Hg4 S1 Se3 (space group Cm) was studied in MVS, where its strong-absorption onset (α = 10 μm⁻¹) equals 3.049 eV, its n at 589 nm equals 2.932, its extinction coefficient at 589 nm equals 0.038, its n at 193 nm equals 1.554 and its extinction coefficient at 193 nm equals 1.988.